Simulation summary

formula, symmetry, system, method, remark, ΔH_f [eV per atom], expt.
Sc4Y4As4BiSb3, No. 160, -, SCAN+rVV10, doubtful: it includes the strain energy of another functional's geometry, -1.36, -
Ag2HgGeSSe3, No. 8, -, MS-B86bl, doubtful: it includes the strain energy of another functional's geometry, -0.14, -
Sc6IrTeSe, No. 190, -, GGA-PBEsol, -, -0.92, -
FrCs3H4O4, No. 1, -, HSE, -, -1.28, -
K2Ni3Se4, No. 70, -, vdW-DF2, doubtful: it includes the strain energy of another functional's geometry, -0.62, -
Y3CuAl3Ge2, No. 189, -, LDA, doubtful: it includes the strain energy of another functional's geometry, -0.74, -
Ca6Pt5Ag, No. 65, -, r²SCAN, -, -0.85, -
YTlSeTe, No. 187, -, r²SCAN+rVV10, -, -1.42, -
orthorhombic PdS2, Pbca, "sheet, 1 layer", rev-vdW-DF2, -, -0.26, -
SrYPt2P2, P-3m1, -, GGA-PBEsol, -, -1.28, -
Zr2Nb2Ta4SiGe3, I4mm, -, AM05, doubtful: it includes the strain energy of another functional's geometry, -0.56, -
Hf2ZrNi4Si4, No. 71, -, vdW-DF2, -, -0.63, -
Y2Au2ZnHg2, No. 8, -, PET-MAD-S 1.6 (machine-learned potential), -, -0.60, -
Ca4CuAg3Te4F4, No. 121, -, GGA-PBEsol, -, -1.88, -
Ta2Nb2Ru5Co, No. 8, -, GAM, doubtful: it includes the strain energy of another functional's geometry, -0.20, -
Y2Rh2Zn, No. 15, -, r²SCAN+rVV10, -, -0.78, -
Ca2Ir2Ni, No. 71, -, GGA-PBEsol, -, -0.31, -
MgNi6As4, P-6m2, -, r²SCAN-L, doubtful: it includes the strain energy of another functional's geometry, -0.27, -
NiZnGa, No. 131, -, LAK, -, -0.25, -
tricesium hexafluoroscandate, No. 225, -, LDA, -, -3.48, -
Sr2TaNO3, No. 63, -, SCAN, doubtful: it includes the strain energy of another functional's geometry, -2.83, -
Ac2Cu2O2SeS, No. 74, -, MACE-MPA-0 (machine-learned potential), -, -2.08, -
Ti5RhSb2, No. 140, -, HSE, doubtful: it includes the strain energy of another functional's geometry, -0.60, -
HfZr2PtAu2Al3, No. 38, -, GGA-PBEsol, -, -0.83, -
HfNbSn, No. 139, -, BEEF-vdW, doubtful: it includes the strain energy of another functional's geometry, -0.24, -
kesterite-type Cu2ZnGeTe4, -, -, PET-MAD-S 1.6 (machine-learned potential), -, -0.24, -
Zn2Cd4S5Se, No. 1, -, r²SCAN+D3(BJ)-ATM, -, -0.88, -
TiVMoCo, P4mm, -, MACE-MPA-0 (machine-learned potential), -, -0.18, -
Hf5S8Se2, No. 12, "two-dimensional (2D) nanosheet, 1 layer thick", r²SCAN+rVV10, -, -1.74, -
Ba2CaUO6, No. 14, -, mBEEF, doubtful: it includes the strain energy of another functional's geometry, -3.40, "Ba2CaUO6 (perovskite type): formation enthalpy -3295.8 kJ/mol (298.15 K, solution calorimetry)"
Sr4Mg4GaSiSn2, No. 6, -, r²SCAN, -, -0.54, -
scandium dioxide, No. 12, -, r²SCAN+D3(BJ), -, -3.20, -